Relaxed structures from a DFT study of Cl on S's site next to N on S's site in MoS2 (P63/mmc); 2H polytype, at the measured lattice

They can include metastable forms, forms that only their symmetry keeps from distorting, and reference structures, such as a clean host or a free molecule. Many lattices were held, and may come from another functional. Learned potentials proposed many of the starting structures, and made any amorphous part.

A supercell with the defect (1 Cl, 24 Mo, 1 N and 46 S atoms), relaxed in r2SCAN:
72
Lattice="0 10.9777 0 9.507 -5.4889 0 -3.169 0 -12.324" pbc="T T T"
S 6.276 -1.805 -10.798
S 1.589 0.841 -10.799
S 4.745 0.841 -10.798
S -1.608 0.918 -10.814
S 3.167 3.629 -10.814
S -0.001 3.652 -10.825
S 6.334 3.652 -10.825
S -1.566 6.407 -10.813
S 1.638 6.436 -10.799
S 4.696 6.436 -10.799
S 0.057 9.173 -10.799
N 3.167 -1.835 -10.152
Mo 6.311 -3.652 -9.26
Mo -0.018 1.822 -9.263
Mo 3.166 1.799 -9.257
Mo 6.35 1.823 -9.262
Mo -1.577 4.579 -9.261
Mo 1.588 4.555 -9.26
Mo 4.745 4.556 -9.26
Mo 0.022 7.326 -9.261
Mo -1.597 10.067 -9.261
Mo 1.644 -0.959 -9.214
Mo 4.689 -0.958 -9.213
Mo 3.166 7.387 -9.213
S 6.342 -1.82 -7.704
S -1.608 0.919 -7.71
S 1.565 0.903 -7.705
S 4.769 0.904 -7.704
S -0.002 3.65 -7.709
S 3.167 3.633 -7.709
S 6.335 3.65 -7.708
S -1.565 6.409 -7.71
S 1.593 6.386 -7.703
S 4.74 6.386 -7.703
S -0.008 9.157 -7.704
Cl 3.167 -1.838 -7.404
S 6.339 -3.652 -4.624
S 1.583 -0.904 -4.612
S 4.758 -0.903 -4.616
S 7.926 -0.906 -4.624
S 0.002 1.838 -4.621
S 3.171 1.836 -4.62
S 6.34 1.837 -4.621
S 1.586 4.584 -4.621
S 4.755 4.583 -4.621
S 7.925 4.582 -4.621
S 0.004 7.327 -4.62
S 3.171 7.322 -4.612
Mo 7.924 -4.565 -3.068
Mo 3.173 -1.821 -3.063
Mo 6.343 -1.822 -3.071
Mo 1.586 0.925 -3.064
Mo 4.757 0.923 -3.065
Mo 7.925 0.921 -3.068
Mo 0.001 3.668 -3.068
Mo 3.172 3.667 -3.068
Mo 6.341 3.666 -3.069
Mo 1.587 6.411 -3.063
Mo 4.759 6.412 -3.064
Mo 0.001 9.156 -3.064
S 6.342 -3.646 -1.513
S 1.586 -0.907 -1.512
S 4.762 -0.91 -1.511
S 7.921 -0.909 -1.514
S -0.002 1.84 -1.513
S 3.172 1.838 -1.513
S 6.341 1.836 -1.513
S 1.585 4.58 -1.514
S 4.756 4.581 -1.515
S 7.922 4.583 -1.514
S 0 7.325 -1.513
S 3.174 7.327 -1.51

A supercell with the defect (1 Cl, 24 Mo, 1 N and 46 S atoms), relaxed in HSE06:
72
Lattice="0 10.9777 0 9.507 -5.4889 0 -3.169 0 -12.324" pbc="T T T"
S 6.275 -1.803 -10.782
S 1.587 0.839 -10.783
S 4.746 0.839 -10.782
S -1.609 0.919 -10.8
S 3.166 3.628 -10.8
S -0.002 3.652 -10.809
S 6.334 3.652 -10.809
S -1.565 6.408 -10.8
S 1.64 6.435 -10.783
S 4.693 6.436 -10.783
S 0.058 9.175 -10.783
N 3.167 -1.835 -10.142
Mo 6.311 -3.652 -9.262
Mo -0.02 1.821 -9.264
Mo 3.166 1.799 -9.259
Mo 6.351 1.822 -9.264
Mo -1.578 4.581 -9.263
Mo 1.589 4.555 -9.262
Mo 4.743 4.555 -9.262
Mo 0.022 7.326 -9.262
Mo -1.597 10.07 -9.263
Mo 1.648 -0.96 -9.213
Mo 4.685 -0.96 -9.212
Mo 3.166 7.391 -9.211
S 6.342 -1.82 -7.722
S -1.609 0.92 -7.728
S 1.565 0.904 -7.722
S 4.768 0.904 -7.722
S 3.166 3.632 -7.727
S -0.002 3.65 -7.727
S 6.335 3.65 -7.727
S -1.564 6.41 -7.727
S 1.593 6.386 -7.721
S 4.74 6.386 -7.721
S -0.008 9.157 -7.722
Cl 3.166 -1.838 -7.427
S 6.34 -3.653 -4.605
S 1.583 -0.904 -4.596
S 4.758 -0.904 -4.599
S 7.926 -0.907 -4.606
S 0.002 1.838 -4.603
S 3.171 1.837 -4.602
S 6.34 1.837 -4.603
S 1.587 4.584 -4.603
S 4.756 4.583 -4.603
S 7.925 4.581 -4.603
S 0.004 7.327 -4.602
S 3.172 7.323 -4.596
Mo 7.924 -4.565 -3.066
Mo 3.173 -1.821 -3.062
Mo 6.343 -1.822 -3.07
Mo 1.586 0.925 -3.063
Mo 4.757 0.923 -3.064
Mo 7.925 0.921 -3.067
Mo 0.002 3.668 -3.067
Mo 3.172 3.667 -3.066
Mo 6.341 3.666 -3.067
Mo 1.587 6.411 -3.062
Mo 4.759 6.412 -3.063
Mo 0.001 9.155 -3.063
S 6.342 -3.647 -1.528
S 1.587 -0.907 -1.527
S 4.762 -0.909 -1.527
S 7.922 -0.909 -1.529
S -0.001 1.84 -1.528
S 3.172 1.838 -1.528
S 6.342 1.836 -1.528
S 1.586 4.58 -1.528
S 4.757 4.581 -1.529
S 7.923 4.583 -1.529
S 0 7.325 -1.528
S 3.174 7.327 -1.525

A supercell with the defect (1 Cl, 24 Mo, 1 N and 46 S atoms), relaxed in PBEsol:
72
Lattice="0 10.9777 0 9.507 -5.4889 0 -3.169 0 -12.324" pbc="T T T"
S 6.279 -1.806 -10.793
S 1.586 0.839 -10.794
S 4.746 0.839 -10.793
S -1.608 0.914 -10.813
S -0.002 3.649 -10.823
S 3.166 3.627 -10.812
S 6.333 3.649 -10.823
S -1.568 6.403 -10.812
S 1.637 6.429 -10.795
S 4.695 6.429 -10.795
S 0.053 9.171 -10.795
N 3.166 -1.838 -10.149
Mo 6.311 -3.656 -9.262
Mo -0.019 1.82 -9.265
Mo 3.165 1.797 -9.258
Mo 6.349 1.82 -9.264
Mo -1.577 4.576 -9.263
Mo 1.586 4.551 -9.261
Mo 4.744 4.552 -9.261
Mo 0.02 7.323 -9.263
Mo -1.6 10.064 -9.263
Mo 1.644 -0.963 -9.214
Mo 4.687 -0.962 -9.212
Mo 3.165 7.385 -9.212
S 6.344 -1.824 -7.708
S -1.61 0.916 -7.715
S 1.563 0.903 -7.709
S 4.769 0.903 -7.708
S -0.003 3.646 -7.713
S 3.166 3.63 -7.713
S 6.334 3.647 -7.712
S -1.565 6.406 -7.715
S 1.59 6.381 -7.707
S 4.74 6.381 -7.707
S -0.012 9.153 -7.709
Cl 3.166 -1.842 -7.421
S 6.34 -3.65 -4.619
S 1.584 -0.9 -4.609
S 4.758 -0.9 -4.614
S 7.927 -0.903 -4.62
S 0.003 1.841 -4.616
S 3.171 1.84 -4.615
S 6.341 1.841 -4.617
S 1.588 4.588 -4.615
S 4.756 4.586 -4.616
S 7.926 4.584 -4.616
S 0.005 7.331 -4.615
S 3.172 7.326 -4.609
Mo 7.925 -4.562 -3.067
Mo 3.174 -1.817 -3.064
Mo 6.343 -1.819 -3.071
Mo 1.587 0.929 -3.062
Mo 4.758 0.927 -3.064
Mo 7.927 0.925 -3.068
Mo 0.003 3.671 -3.067
Mo 3.173 3.671 -3.066
Mo 6.342 3.669 -3.067
Mo 1.588 6.415 -3.062
Mo 4.76 6.415 -3.064
Mo 0.002 9.159 -3.063
S 6.343 -3.644 -1.517
S 1.587 -0.903 -1.514
S 4.761 -0.906 -1.516
S 7.923 -0.905 -1.518
S -0.001 1.843 -1.515
S 3.173 1.842 -1.514
S 6.342 1.839 -1.515
S 1.586 4.583 -1.515
S 4.757 4.584 -1.516
S 7.923 4.586 -1.515
S 0.001 7.328 -1.514
S 3.175 7.331 -1.512

A supercell with the defect (1 Cl, 24 Mo, 1 N and 46 S atoms), relaxed in RPBE:
72
Lattice="0 10.9777 0 9.507 -5.4889 0 -3.169 0 -12.324" pbc="T T T"
S 6.279 -1.808 -10.812
S 1.588 0.841 -10.813
S 4.746 0.841 -10.812
S -1.606 0.915 -10.828
S 3.167 3.629 -10.828
S -0.001 3.65 -10.839
S 6.334 3.65 -10.839
S -1.568 6.404 -10.828
S 1.636 6.431 -10.814
S 4.697 6.432 -10.814
S 0.054 9.17 -10.813
N 3.167 -1.837 -10.178
Mo 6.312 -3.655 -9.263
Mo -0.018 1.82 -9.265
Mo 3.166 1.799 -9.259
Mo 6.349 1.821 -9.264
Mo -1.577 4.576 -9.263
Mo 1.587 4.554 -9.262
Mo 4.745 4.554 -9.262
Mo 0.02 7.323 -9.263
Mo -1.598 10.064 -9.264
Mo 1.642 -0.96 -9.218
Mo 4.69 -0.959 -9.217
Mo 3.166 7.382 -9.217
S 6.344 -1.823 -7.694
S -1.608 0.917 -7.699
S 1.564 0.903 -7.695
S 4.769 0.904 -7.694
S -0.002 3.648 -7.697
S 3.166 3.632 -7.698
S 6.335 3.648 -7.696
S -1.565 6.406 -7.699
S 1.591 6.382 -7.693
S 4.741 6.382 -7.693
S -0.01 9.154 -7.694
Cl 3.166 -1.84 -7.404
S 6.339 -3.65 -4.633
S 1.583 -0.901 -4.622
S 4.759 -0.901 -4.625
S 7.926 -0.905 -4.634
S 0.002 1.84 -4.631
S 3.171 1.838 -4.631
S 6.34 1.839 -4.632
S 1.586 4.586 -4.631
S 4.756 4.586 -4.632
S 7.925 4.584 -4.632
S 0.004 7.329 -4.631
S 3.172 7.324 -4.621
Mo 7.924 -4.562 -3.065
Mo 3.174 -1.818 -3.06
Mo 6.343 -1.82 -3.067
Mo 1.586 0.928 -3.061
Mo 4.757 0.925 -3.062
Mo 7.925 0.923 -3.066
Mo 0.001 3.67 -3.066
Mo 3.172 3.67 -3.066
Mo 6.341 3.668 -3.067
Mo 1.587 6.414 -3.061
Mo 4.76 6.414 -3.061
Mo 0.001 9.158 -3.062
S 6.342 -3.644 -1.495
S 1.586 -0.904 -1.497
S 4.763 -0.907 -1.494
S 7.921 -0.907 -1.497
S -0.002 1.842 -1.497
S 3.172 1.841 -1.498
S 6.342 1.838 -1.498
S 1.586 4.582 -1.499
S 4.757 4.582 -1.5
S 7.922 4.585 -1.499
S 0 7.327 -1.498
S 3.174 7.329 -1.494
